Calculated properties

K2H4SnS2O10 (P-1)
functional: r²SCAN
electron effective mass: 2.10 electron masses

antifluorite potassium chlorostannate
functional: r²SCAN
remark: doubtful
hole mass (harmonic mean over directions): 1.441 m_e

ordered CdS0.5Se0.5 (Pmmn)
functional: HSE
volume: 21.7 Å³ per atom

Mn3FeAl4 (P4/mmm), [001] axis strained uniaxially by -1.5%
functional: MGGAC
density of states within about 0.2 eV of the Fermi level: 0.617 states/eV per atom
spin polarisation near the Fermi level: -41.32 %
largest spin moment on one atom: 3.200 μB

Zn3CdHg2S6 (P1)
functional: GGA-PBEsol
shear modulus (Hill average): 23.82 GPa
Young's modulus (Hill average): 64.05 GPa
Poisson's ratio (Hill average): 0.345
longitudinal speed of sound in a polycrystal: 4.201 km/s
transverse speed of sound in a polycrystal: 2.045 km/s

InAl4As4Sb (I-4m2), at 8 GPa
functional: r²SCAN
median energy of the optical transitions: 4.782 eV

Cu2ZnCdGa2S6 (P1)
functional: GW (G0W0@PBE)
calculated smallest direct gap: 1.034 eV

C2As2F12N2Te4 (P21/c), at 3 GPa
functional: HSE06+D3(BJ)
calculated smallest direct gap: 1.969 eV